Simulation summary

crystal, space group, system, method, remark, result
Cd₂MgBeS₂Se₂, #6, -, WC, -, hole mass (harmonic mean over directions) 0.408 m_e
Mg₆NiPtPd₄, #139, "ε_[001] = +1.6%, uniaxial", MACE-MPA-0 (machine-learned potential), doubtful: it relaxed to a cell whose proportions differ from the given one's by over 8%; without LO-TO splitting, highest zone-center phonon frequency 281 cm-1
VTi₂SiC₄, #156, "ε_[11-20] = -1%, uniaxial", r²SCAN, -, lowest optical phonon at the zone centre (negative if imaginary) 91.15 cm⁻¹
AlGa2P2Sb, Cm, -2% biaxial strain in the (100) plane, r²SCAN, without LO-TO splitting, highest zone-center phonon frequency 442 cm-1
MgAu₂ZnAl, #156, -, vdW-DF3-opt1, -, calculated band gap 0.0 eV
AuAlS₂, #72, -, rev-vdW-DF2, -, hole mass (harmonic mean over directions) 0.288 m_e; shear modulus (Hill average) 17.05 GPa; Young's modulus (Hill average) 42.91 GPa; energy relative to the R-3m structure 43.54 meV/atom; Poisson's ratio (Hill average) 0.258
Sr₂PtZn, #160, -, HSE06, -, formation energy -0.6 eV/atom
Ca₂Al₂O₅, #46, -, PBEsol, -, calculated band gap 3.6 eV
ScGeSbSe₄, #160, -, HSEsol, -, calculated smallest direct gap 0.427 eV
GeSi₇, #115, biaxially strained by +4.5% in the (001) plane, LDA, -, volume 21 Å³/atom
BeCdGe2P4, I-4, -, PBEsol, -, formation energy -0.1 eV/atom
PtPd, Pmmn, -, r²SCAN, -, transverse speed of sound in a polycrystal 1.786 km/s; elastic Debye temperature 243.2 K